{"compound": "hydrogenated amorphous carbon (a-C:H, 36 at.% H, C96H54 cell)", "system": "reaction C-C + HBr → C-Br + H-C of one molecule with one C-C bond, at one 1.58 Å bond picked as typical, with the attacked C bonded to 2 H and 2 C, and the leaving C to 1 H and 3 C at angles of 101°, 106° and 113° to the bond, with the molecule beside it, before it reacts", "method": "r2SCAN+rVV10", "remark": "the glass is a bond-switching model", "distance from the attacked C to the leaving C [Å]": 1.58, "distance from the attacked C to the molecule's Br [Å]": 3.38, "distance from the molecule's Br to the transferred H [Å]": 1.44, "distance from the leaving C to the transferred H [Å]": 3.70}